Computed values

crystal, symmetry, case, method, remark, ²⁷Al Fermi contact coupling A_iso [MHz], axial part b of the aluminum-27 hyperfine interaction (A∥ = A_iso + 2b) [MHz]
wurtzite AlN, P63mc, "Tc on Al's site, charge -2, spin 2, about Cs symmetry, nucleus: Al with 4 N at 1.81 to 1.90 Å, 3.24 Å from the atom with the most spin", hybrid DFT (HSE06), the isotropic part lacks core polarization, 4.66, 0.53
alpha-alumina, R-3c, "Hf_Al-Zr_Al pair, charge +1, spin 1/2, about C3 symmetry, nucleus: Al with 6 O at 1.81 to 1.99 Å, 2.93 Å from the atom with the most spin, mean of 3 alike", PBEsol on HSE06 geometries, the isotropic part lacks core polarization, 4.84, 0.41